Computed values

cubic BAs (F-43m), interstitial Ar (Ar_i) by DD-RSH-CAM (remark: the carriers may be the host's own; a lower state may be missing; not converged with the cell's size; this method missed its lab check) -> E(+/0) - E_VBM 0.66 eV, E_CBM - E(+/0) 1.14 eV
4H-SiC (P63mc), defect pair of a Mg substitutional on Si and a Mg substitutional on Si (Mg_Si–Mg_Si), on the quasi-cubic site of Si and the quasi-cubic site of Si, net spin 2 μB at charge -2 and 1 μB at charge -3 by r²SCAN (remark: the spin is unsure; the pair isn't bound at some charges; this method missed its lab check) -> E(2-/3-) - E_VBM 1.21 eV, E_CBM - E(2-/3-) 1.40 eV
cubic diamond (C), substitutional Zr impurity (Zr_C), in its lowest form at each charge by DD-r2SCAN -> E(+/0) - E_VBM 0.60 eV, pressure coefficient of ε(+1/0) − EV 1 meV/GPa, pressure coefficient of EC − ε(+1/0) 5 meV/GPa
P on Cl's site in free-standing monolayer ZrNCl (β) by HSE06 (remark: such values missed their lab check) -> E(2+/+) - E_VBM 0.65 eV, E_CBM - E(2+/+) 2.24 eV, Fermi-level position of the +2/+1 charge-state transition, with the vacuum level as zero -6.78 eV, E(+/0) - E_VBM 1.58 eV, E_CBM - E(+/0) 1.31 eV, Fermi-level position of the +1/0 charge-state transition, with the vacuum level as zero -5.85 eV
zincite (ZnO), defect pair of an In substitutional on Zn and an O vacancy defect (In_Zn–v_O), in its lowest form at each charge by HSE06 (remark: the pair may not be bound; its two charges lie on unlike sites or axes; not checked against measurements) -> E(3+/+) - E_VBM 0.81 eV, pressure coefficient of ε(+3/+1) − EV -71 meV/GPa, pressure coefficient of EC − ε(+3/+1) 87 meV/GPa
baddeleyite (ZrO2), defect pair of a Nb substitutional on Zr and a Si substitutional on Zr (Nb_Zr–Si_Zr), in its lowest form at each charge by DD-r2SCAN (remark: its two charges lie on unlike sites or axes; not checked against measurements) -> E(+/0) - E_VBM 4.46 eV, pressure coefficient of ε(+1/0) − EV 37 meV/GPa, pressure coefficient of EC − ε(+1/0) -35 meV/GPa
Se-substitutional Al in freestanding ML InSe by r2SCAN+rVV10 + spin-orbit coupling (remark: the same atoms are lower as another defect; such values missed their lab check) -> E(+/0) - E_VBM 0.59 eV, E_CBM - E(+/0) 1.46 eV, Fermi-level position of the +1/0 charge-state transition, with the vacuum level as zero -5.65 eV
corundum (Al2O3), interstitial Pt (Pt_i), net spin 1 μB at charge -1 and 0 μB at charge -2, in a metastable form at charge -2 by HSE06 (remark: one charge is never the lowest (negative U)) -> E(-/2-) - E_VBM 5.95 eV, E_CBM - E(-/2-) 2.16 eV
MgZnO2 (Pmc21), interstitial Cu (Cu_i), an ordered alloy by DD-RSH-CAM (remark: a lower state may be missing; less sure for a partly filled d or f shell; a charge may not be stable; the host's gap may be too wide; this method missed its lab check) -> E(3+/2+) - E_VBM 0.07 eV, E_CBM - E(3+/2+) 5.66 eV
c-Si, defect pair of a substitutional Te impurity and interstitial C (Te_Si–C_i), net spin 0 μB at charge +2 and 1 μB at charge +1 by DD-r2SCAN -> E(2+/+) - E_VBM 0.27 eV, E_CBM - E(2+/+) 0.87 eV
alpha-AlF3 (R-3c), Se on F's site by G0W0 from r2SCAN + r2SCAN relaxation energies (remark: the host's gap may be too narrow; not converged with the cell's size; not checked against measurements) -> E(+/0) - E_VBM 6.09 eV, E(0/-) - E_VBM 8.82 eV
HfSiO4 (I41/amd), Y on Hf's site next to interstitial H, in its lowest form at each charge by HSEsol (remark: one charge would lose its carrier to a band; not checked against measurements) -> E(+/0) - E_VBM -0.01 eV, pressure coefficient of ε(+1/0) − EV -4 meV/GPa, pressure coefficient of EC − ε(+1/0) 27 meV/GPa
InAl3P4 (P-43m), interstitial N (N_i), an ordered alloy by G0W0 from r2SCAN + r2SCAN relaxation energies (remark: a lower state may be missing; the host's gap may be too narrow; not converged with the cell's size; not checked against measurements) -> E(+/0) - E_VBM 0.89 eV, E(0/-) - E_VBM 1.48 eV
Ga7AlAs8 (F-43m), Ti substitutional on Ga (Ti_Ga), an ordered alloy, on the 24g site with 4 As neighbours at a mean 2.46 Å by r2SCAN with HSE06 band edges (remark: spin-orbit coupling matters here, and is left out; less sure for a partly filled d or f shell; this method missed its lab check) -> E(+/0) - E_VBM 0.60 eV, E_CBM - E(+/0) 0.89 eV, E(0/-) - E_VBM 1.27 eV, E_CBM - E(0/-) 0.21 eV
cubic Y2O3 (Ia-3), defect pair of a Ge substitutional on Y and a Ge substitutional on Y (Ge_Y–Ge_Y), in its lowest form at each charge by HSE06 (remark: its two charges lie on unlike sites or axes; not checked against measurements) -> E(2+/0) - E_VBM 3.38 eV, pressure coefficient of ε(+2/0) − EV 46 meV/GPa, pressure coefficient of EC − ε(+2/0) -17 meV/GPa
luzonite-type Ga3AlAs4, F substitutional on As (F_As), an ordered alloy by HSE06 (remark: a charge may not be stable) -> E(0/2-) - E_VBM 1.45 eV, E_CBM - E(0/2-) 0.22 eV